HSE06 run on Co₃Al₂Si₃O₁₂ garnet finished: computed band gap Eg = 5.0 eV